* Rb2KAgO [P4/mmm, no. 123]: r2SCAN+rVV10 density of states effective mass for electrons 0.63 m₀, 300 K effective density of conduction-band states N_C 1.3e+19 per cm³, E_CB2 − E_CB1 1.88 eV, effective mass of holes 1.6 m₀, m_h* (DOS) 5.7 m₀, effective DOS N_v (T = 300 K) 3.4e+20 per cm³
* Ba2PaPuO6 [P21/c, no. 14]: r2SCAN density of states effective mass for electrons 15 m₀, 300 K effective density of conduction-band states N_C 1.5e+21 per cm³, gap to the next-higher conduction band in the same spin channel 0.00 eV, separation between the spin-up and spin-down conduction band minima 0.03 eV, m_h* (DOS) 26 m₀, effective DOS N_v (T = 300 K) 3.3e+21 per cm³
* Ca3EuZr4O12 [Pm]: r2SCAN density of states effective mass for electrons 0.64 m₀, 300 K effective density of conduction-band states N_C 1.3e+19 per cm³, gap to the next-higher conduction band in the same spin channel 0.04 eV, separation between the spin-up and spin-down conduction band minima 0.08 eV, m_h* (DOS) 38 m₀, effective DOS N_v (T = 300 K) 5.9e+21 per cm³
* RaCr(PO4)2 [C2/m, no. 12]: r2SCAN+U density of states effective mass for electrons 2.0 m₀, 300 K effective density of conduction-band states N_C 7.3e+19 per cm³, gap to the next-higher conduction band in the same spin channel 3.04 eV, separation between the spin-up and spin-down conduction band minima 2.33 eV, effective mass of holes 3.4 m₀, m_h* (DOS) 4.3 m₀
* Y2Co(SO4)2(TeO3)2 [P-1]: r2SCAN+U density of states effective mass for electrons 7.9 m₀, 300 K effective density of conduction-band states N_C 5.6e+20 per cm³, gap to the next-higher conduction band in the same spin channel 0.32 eV, separation between the spin-up and spin-down conduction band minima 0.39 eV, effective mass of holes 10 m₀, m_h* (DOS) 6.4 m₀
* C3H9Cl2N5 [P-1, no. 2]: r2SCAN+rVV10 density of states effective mass for electrons 3.9 m₀, 300 K effective density of conduction-band states N_C 1.9e+20 per cm³, E_CB2 − E_CB1 0.04 eV, effective mass of holes 7.4 m₀, m_h* (DOS) 7.2 m₀, effective DOS N_v (T = 300 K) 4.8e+20 per cm³
* PbSe2 [C2/m]: r2SCAN+rVV10 density of states effective mass for electrons 0.48 m₀, 300 K effective density of conduction-band states N_C 8.4e+18 per cm³, E_CB2 − E_CB1 0.58 eV, effective mass of holes 0.91 m₀, m_h* (DOS) 2.7 m₀, effective DOS N_v (T = 300 K) 1.1e+20 per cm³
* Li2PdBr6 [P-31m, no. 162]: r2SCAN+rVV10 density of states effective mass for electrons 8.7 m₀, 300 K effective density of conduction-band states N_C 6.5e+20 per cm³, E_CB2 − E_CB1 0.00 eV, effective mass of holes 3.2 m₀, m_h* (DOS) 7.2 m₀, effective DOS N_v (T = 300 K) 4.8e+20 per cm³
* CuAlZrS4 [Imma, no. 74]: r2SCAN density of states effective mass for electrons 0.24 m₀, 300 K effective density of conduction-band states N_C 2.9e+18 per cm³, E_CB2 − E_CB1 0.48 eV, effective mass of holes 0.70 m₀, m_h* (DOS) 0.97 m₀, effective DOS N_v (T = 300 K) 2.4e+19 per cm³
* C4H4Al2Br6N2 [P21/c, no. 14]: r2SCAN+rVV10 density of states effective mass for electrons 16 m₀, 300 K effective density of conduction-band states N_C 1.6e+21 per cm³, E_CB2 − E_CB1 0.00 eV, effective mass of holes 4.7 m₀, m_h* (DOS) 5.1 m₀, effective DOS N_v (T = 300 K) 2.9e+20 per cm³
* Na3HoTm2S6 [C2/m, no. 12]: r2SCAN density of states effective mass for electrons 1.4 m₀, 300 K effective density of conduction-band states N_C 4.1e+19 per cm³, E_CB2 − E_CB1 0.44 eV, effective mass of holes 0.94 m₀, m_h* (DOS) 1.9 m₀, effective DOS N_v (T = 300 K) 6.3e+19 per cm³
* Fr2KCrF6 [Fm-3m, no. 225]: r2SCAN+U density of states effective mass for electrons 5.3 m₀, 300 K effective density of conduction-band states N_C 3.1e+20 per cm³, gap to the next-higher conduction band in the same spin channel 0.04 eV, separation between the spin-up and spin-down conduction band minima 0.86 eV, m_h* (DOS) 31 m₀, effective DOS N_v (T = 300 K) 4.2e+21 per cm³
* Wadsley–Roth Nb9VO25: r2SCAN density of states effective mass for electrons 3.0 m₀, 300 K effective density of conduction-band states N_C 1.3e+20 per cm³, E_CB2 − E_CB1 0.12 eV, effective mass of holes 5.0 m₀, m_h* (DOS) 5.5 m₀, effective DOS N_v (T = 300 K) 3.2e+20 per cm³
* Sr2V2O7 [C2/m, no. 12]: r2SCAN density of states effective mass for electrons 8.1 m₀, 300 K effective density of conduction-band states N_C 5.7e+20 per cm³, E_CB2 − E_CB1 0.00 eV, effective mass of holes 3.9 m₀, m_h* (DOS) 4.0 m₀, effective DOS N_v (T = 300 K) 2e+20 per cm³
* Ca3B2N4 [Cmce, no. 64]: r2SCAN density of states effective mass for electrons 0.47 m₀, 300 K effective density of conduction-band states N_C 8.2e+18 per cm³, E_CB2 − E_CB1 0.13 eV, effective mass of holes 1.4 m₀, m_h* (DOS) 2.2 m₀, effective DOS N_v (T = 300 K) 8.3e+19 per cm³
* Li2NiNpO6 [P1, no. 1]: r2SCAN+U density of states effective mass for electrons 4.5 m₀, 300 K effective density of conduction-band states N_C 2.4e+20 per cm³, gap to the next-higher conduction band in the same spin channel 0.26 eV, separation between the spin-up and spin-down conduction band minima 0.37 eV, effective mass of holes 2.2 m₀, m_h* (DOS) 1.6 m₀
* NaVTeO6 [P-31c]: r2SCAN density of states effective mass for electrons 2.6 m₀, 300 K effective density of conduction-band states N_C 1.1e+20 per cm³, E_CB2 − E_CB1 0.00 eV, effective mass of holes 5.2 m₀, m_h* (DOS) 16 m₀, effective DOS N_v (T = 300 K) 1.7e+21 per cm³
* BaLaNiS3 [Cmcm]: r2SCAN+rVV10 density of states effective mass for electrons 2.8 m₀, 300 K effective density of conduction-band states N_C 1.2e+20 per cm³, gap to the next-higher conduction band in the same spin channel 0.04 eV, effective mass of holes 2.4 m₀, m_h* (DOS) 2.5 m₀, effective DOS N_v (T = 300 K) 1e+20 per cm³
* LiPdIO6 [P-31c, no. 163]: r2SCAN density of states effective mass for electrons 9.8 m₀, 300 K effective density of conduction-band states N_C 7.7e+20 per cm³, E_CB2 − E_CB1 0.00 eV, effective mass of holes 3.6 m₀, m_h* (DOS) 10 m₀, effective DOS N_v (T = 300 K) 8.3e+20 per cm³
* C28H26N2Te2 [P-1, no. 2]: r2SCAN+rVV10 density of states effective mass for electrons 3.1 m₀, 300 K effective density of conduction-band states N_C 1.4e+20 per cm³, E_CB2 − E_CB1 1.51 eV, effective mass of holes 2.5 m₀, m_h* (DOS) 3.1 m₀, effective DOS N_v (T = 300 K) 1.3e+20 per cm³
* K2Au2USe4 [C2/m]: r2SCAN+rVV10 density of states effective mass for electrons 1.7 m₀, 300 K effective density of conduction-band states N_C 5.4e+19 per cm³, gap to the next-higher conduction band in the same spin channel 0.29 eV, separation between the spin-up and spin-down conduction band minima 0.12 eV, effective mass of holes 0.93 m₀, m_h* (DOS) 1.5 m₀
* CsNS2O4F2 [P21/c, no. 14]: r2SCAN density of states effective mass for electrons 0.61 m₀, 300 K effective density of conduction-band states N_C 1.2e+19 per cm³, E_CB2 − E_CB1 0.45 eV, effective mass of holes 33 m₀, m_h* (DOS) 18 m₀, effective DOS N_v (T = 300 K) 2e+21 per cm³
* BiMgS2Cl [C2/m]: r2SCAN density of states effective mass for electrons 0.62 m₀, 300 K effective density of conduction-band states N_C 1.2e+19 per cm³, E_CB2 − E_CB1 0.45 eV, effective mass of holes 1.4 m₀, m_h* (DOS) 1.5 m₀, effective DOS N_v (T = 300 K) 4.7e+19 per cm³
* Sr2CoWO6 [C2/m]: r2SCAN+U density of states effective mass for electrons 3.1 m₀, 300 K effective density of conduction-band states N_C 1.4e+20 per cm³, gap to the next-higher conduction band in the same spin channel 0.47 eV, effective mass of holes 4.9 m₀, m_h* (DOS) 8.2 m₀, effective DOS N_v (T = 300 K) 5.8e+20 per cm³